At the B2GP-PLYP-D3(BJ)//ωB97X-D3(BJ) level, the gas-phase dissociative ionization e⁻ + Mg(OMe)2 → Mg(OMe) + OCH3⁺ (rearranged) + 2 e⁻ (remark: not checked against measurements) shows a 0 K thermochemical limit for the reaction of 11.22 eV.
According to HSE06 on r2SCAN geometries, a Zn atom (bonded to 4 O; 3.22 Å from the defect) at interstitial H (charge -1; as H on metal; nearest metals Ga at 1.6 Å, In at 2.1 Å, Zn at 2.6 Å, Zn at 3.2 Å and Zn at 3.3 Å) in InGaZnO4 quenched into the amorphous state at 3 K ps⁻¹ (remark: such values missed their lab check; a learned potential made the glass; usually not the lowest form at this charge; includes a lasting rearrangement of the glass; the sign means little, as η is near 1) has a ⁶⁷Zn quadrupole coupling C_Q (eQV_zz/h) of -17.8 MHz.